DFT results

[r²SCAN] Cu2NiY6 (Immm): states at the Fermi level per eV per atom of its element (Y 4d) = 0.92, states at the Fermi level per eV per atom of its element (Ni 3d) = 0.41, states at the Fermi level per eV per atom of its element (Cu 3d) = 0.089